Simulation summary

Nb₃TaHf₂N₆ [P3m1, #156], Zr_Hf (site 1 of 2), 1 of 8 replaced by PET-OMat-S (machine-learned potential) -> ΔE_sub 0.1 eV
TiSiO4 [P-421m], (001) surface, 5.7 Å film by LDA -> calculated band gap 2.6 eV